Calculations on MgWRh2 (space group P4/mmm) (+1.5% biaxial strain parallel to (100)) with r2SCAN+SOC yield a DOS within ~0.2 eV of E_F of 0.603 states/eV per atom, a mean carrier speed at the Fermi energy of 5.263 10⁵ m/s and an average in-plane stress (σ_xx + σ_yy)/2 (tensile > 0) of 4.621 GPa.
With r2SCAN, we obtain for Au2AgZn (space group P4/mmm) a DOS within ~0.2 eV of E_F of 0.260 states/eV per atom and a mean carrier speed at the Fermi energy of 12.30 10⁵ m/s.
Calculations on Ti2MoCu (space group P4/mmm) with WC yield a DOS within ~0.2 eV of E_F of 0.996 states/eV per atom and a mean carrier speed at the Fermi energy of 3.094 10⁵ m/s.
Calculations on Sc2AuIn (space group P4/mmm) (at p = 1 GPa) with HSE06 yield a DOS within ~0.2 eV of E_F of 0.391 states/eV per atom.
Calculations on InB3SbAs3 (space group Pm) with LDA yield a DOS within ~0.2 eV of E_F of 0.044 states/eV per atom.
With HSE06, we obtain for Hf2RhCu3 (space group P4mm) a DOS within ~0.2 eV of E_F of 0.357 states/eV per atom.
With HSE06, we obtain for LaAuZn2Sn (space group I4mm) (on the lattice of SrAuZn2Sn) a DOS within ~0.2 eV of E_F of 0.353 states/eV per atom.
Calculations on NiCo2GeSi2 (space group P4mm) with LDA+SOC yield a DOS within ~0.2 eV of E_F of 0.758 states/eV per atom, a highest spin moment of any atom of 0.195 μB and a largest absolute orbital contribution to an atom's magnetic moment of 0.008 μB.
Calculations on MgIr3 (space group Imm2) (-0.75% biaxial strain parallel to (001)) with vdW-DF-cx yield a DOS within ~0.2 eV of E_F of 0.470 states/eV per atom, a mean carrier speed at the Fermi energy of 5.560 10⁵ m/s, an E(ε) − E(0) of 2.630 meV per atom and an average in-plane stress (σ_xx + σ_yy)/2 (tensile > 0) of -3.930 GPa.
Calculations on BaPdAlSi2 (space group I-4m2) (keeping the CaPdAlSi2 lattice) with BEEF-vdW yield a DOS within ~0.2 eV of E_F of 0.252 states/eV per atom.
With r2SCAN+rVV10, we obtain for VSnSSe3 (space group Cm) a DOS within ~0.2 eV of E_F of 0.286 states/eV per atom, a spin polarization near the Fermi level of 55.69 % and a highest spin moment of any atom of 1.382 μB.
With LDA (VWN), we obtain for TaMo5 (space group P2/m) (+2% uniaxial strain along [100]) a DOS within ~0.2 eV of E_F of 0.522 states/eV per atom.